When a surface Hf atom (bonded to 6 O, and to O of the adsorbate; 1.6 Å below the adsorbate-free surface's top heavy atom; one of 2 alike) beside intact adsorbed SO2 on hydroxylated monoclinic HfO2 (-111) facet with 2.3 terminal OH and 2.3 μ-OH groups per nm² (coverage = 0.76/nm2) is calculated with r2SCAN ΔSCF on r2SCAN+rVV10 geometries (remark: its lab check passed, but had no case like this; its calibration, in a metal, may not carry over; less sure for a transition metal in a compound), the Hf 4f7/2 binding energy (referenced to the vacuum level of the adsorbate-free surface, calibrated to one measured line) is 21.63 eV.